DFT-r2SCAN run on Si(111) with an on-top H monolayer (one per top Si) plus an additional 5.2 HCl per nm², recoil ejection of Cl from the surface, outward normal impulse on an outermost chlorine atom bound to 1 surface silicon atom, 1.15 nm² simulation cell at 0 K (remark: this method missed its lab check on differences between elements' cohesive energies) finished: single-point removal energy of neutral Cl with no geometry optimization = 4.46 eV
PBEsol on r2SCAN geometries run on Si0.5Ge0.5(100)-(2×1), with one H on each dimer atom, then modified (H replaced by F: 3.3 per nm²), recoil ejection of SiF from the surface, SiF recoiling as a unit along the outward normal, bound to the surface by 3 Si–Ge bonds, its Si initially 1.52 Å below the uppermost atom, 1.22 nm² supercell at 0 K (remark: not checked against measurements) finished: frozen-geometry removal energy E_rem of neutral SiF = 5.80 eV
RPBE on r2SCAN geometries run on rearranged form of amorphous SiO2 with F, recoil ejection of O from the surface, kick along the outward normal to the O atom, which has 2 O-Si bonds to the surface and lies 0.80 Å below the highest atom, 1.45 nm² cell at 0 K (remark: not checked against measurements; a learned potential made the glass) finished: single-point removal energy of neutral O with no geometry optimization = 8.69 eV